Co replacing Cu at the (101)[010] STGB in θ-CuAl2 (substituting for Cu on the boundary plane, one solute atom per 0.92 nm²) was studied in DFT-r2SCAN (remark: not checked against measurements; a lower structure of the clean boundary exists), where its segregation energy from a substitutional site in bulk CuAl2 (negative if bound) equals -0.06 eV.